Computed values

When Mg4BeSi5F30 (space group P1) is calculated with r²SCAN, the G is 46 GPa and the tensile modulus is 99 GPa.
When CdMn4O5 (space group I-4) is calculated with r2SCAN+U, the G is 23 GPa and the tensile modulus is 65 GPa.
We ran GGA-PBEsol on CoPd2Te2 (space group Ibam) and found that its G is 46 GPa and its tensile modulus is 122 GPa.
When Ti4MoAl (space group P3m1) is calculated with GGA-PBEsol, the G is 50.5 GPa and the tensile modulus is 135 GPa.
When LaCoO3 (space group P-1) is calculated with r2SCAN+U, the G is 78 GPa and the tensile modulus is 204 GPa. Experiment gives LaCoO3 (R-3c) a Young's modulus of 83 GPa (ceramic).
We ran r2SCAN+U on Fe8Ti3O18 (space group Cm) and found that its G is 43 GPa and its tensile modulus is 113 GPa.
When Ba3VO5 (space group I4/mcm) is calculated with r2SCAN+U, the G is 35 GPa and the tensile modulus is 92 GPa.
We ran r2SCAN+rVV10 on K4LiBi11Fe12O38 (space group F-43m) and found that its G is 18 GPa and its tensile modulus is 52 GPa.
We ran r²SCAN on Pa2GaAs (space group Cmcm) and found that its G is 51 GPa and its tensile modulus is 130 GPa.
We ran r²SCAN on FeTe (iron telluride) (space group I-4m2) and found that its G is 14 GPa and its tensile modulus is 37 GPa.
When Fe2GaVO6 (space group P1) is calculated with r2SCAN+U, the G is 66 GPa and the tensile modulus is 174 GPa.
We ran r²SCAN on LiFe3Co3P4 (space group P-6m2) and found that its G is 104 GPa and its tensile modulus is 261 GPa.
We ran r2SCAN+U+rVV10 on high-temperature clinoenstatite (MgSiO3) (space group C2/c) (no spin) and found that its G is 68.9 GPa and its tensile modulus is 175 GPa. In the lab, MgSiO3 (enstatite, orthorhombic pyroxene) shows a shear modulus of 75.7 GPa (298 K, isotropic average). In the lab, MgSiO3 (phase not stated) shows a Young's modulus of 90 GPa (ceramic).
We ran r²SCAN on Hf2VRu3 (space group P-3m1) and found that its G is 97 GPa and its tensile modulus is 252 GPa.
When MnFe2B2 (space group Cmmm) is calculated with r²SCAN, the G is 158 GPa and the tensile modulus is 383 GPa.
We ran r²SCAN on Sr2YO3 (space group Immm) and found that its G is 52 GPa and its tensile modulus is 130 GPa.
When Co3Cu5 (space group R-3m) is calculated with r²SCAN, the G is 73 GPa and the tensile modulus is 192 GPa.
We ran r²SCAN on LuRu2Sn (space group Fm-3m) and found that its G is 76 GPa and its tensile modulus is 199 GPa.
We ran r²SCAN on orthorhombic iron tetraboride and found that its G is 206 GPa and its tensile modulus is 498 GPa.
We ran r²SCAN on Co7Ge (space group Im-3m) and found that its G is 91.1 GPa and its tensile modulus is 236 GPa.
When Cs2NiCoO4 (space group P-1) is calculated with r2SCAN+U, the G is 21 GPa and the tensile modulus is 57 GPa.
When TiTa7Fe4Ir6Sn8 (space group Pmm2) is calculated with r²SCAN, the G is 80 GPa and the tensile modulus is 210 GPa.
We ran r²SCAN on Mn2HgCd (space group P4/mmm) and found that its G is 30 GPa and its tensile modulus is 81 GPa.
When Cu2NiSiO6 (space group R3) is calculated with r2SCAN+U, the G is 83 GPa and the tensile modulus is 221 GPa.
We ran r²SCAN on MnPt2B (space group R3m) and found that its G is 50 GPa and its tensile modulus is 138 GPa.
We ran r²SCAN on Hf2Nb2Mn6GaAl (space group R3m) and found that its G is 97 GPa and its tensile modulus is 222 GPa.
When Li2CuF6 (space group P42/mnm) is calculated with r²SCAN, the G is 18 GPa and the tensile modulus is 50 GPa.
We ran r²SCAN on Sc3ZrCo3Pd4Sn4 (space group R3m) and found that its G is 52 GPa and its tensile modulus is 136 GPa.
We ran r²SCAN on Mn3NiCu2 (space group P42/mmc) and found that its G is 68 GPa and its tensile modulus is 172 GPa.
When LiLaCdTeO6 (space group R3) is calculated with r2SCAN+rVV10, the G is 50 GPa and the tensile modulus is 129 GPa.
When Zn2PN3 (space group Imm2) is calculated with r²SCAN, the G is 101 GPa and the tensile modulus is 258 GPa.
We ran r²SCAN on Pt2NiIn (space group I4/mmm) and found that its G is 67 GPa and its tensile modulus is 181 GPa.